Simulation summary

GGA-PBEsol gives CdHg4Se3Te2 [Cm, no. 8] a bulk elastic modulus of 47 GPa.
SevenNet-l3i5 (machine-learned potential) gives Ca2Ag2GaSn3 [Cm, no. 8] (at 0.5 GPa) a bulk elastic modulus of 51 GPa.